First-principles data

According to PBEsol + spin-orbit coupling + Landauer transport, Ta at the Σ7(321)[1̄11] symmetric tilt GB in fcc Ir (solute in place of Ir, solute density per area 1.21 nm⁻²) (remark: the same calculation in r2SCAN missed its lab check on pure metals' clean boundaries; may not be converged) has a solute-induced increase in specific grain boundary resistance of 0.037 fΩ m², a Sharvin-corrected specific resistance of 0.780 fΩ m², an average probability of electron reflection of 59.9 % and a Landauer conductance per unit cross-sectional area of 0.7676 ×10¹⁵ S/m².
At the ωB97M-V/SMD//B3LYP-D4 level, Ge–Ge bond oxidation in Ge(GeH₃)₂(OH)-GeH₃ (a germanium cluster model) by H₂SO₅ in aqueous solution (3 additional explicit water molecules, 1 M preassociated etchant, single-step oxidation) (remark: this method missed its lab check; probably too high, as this functional overestimates saddles with a long O-O bond) shows a TS free energy vs. isolated reactants (2 new Ge-O bonds, Ge-Ge and O-O cleaved, H transfer) at 25 °C of 107.7 kJ mol⁻¹.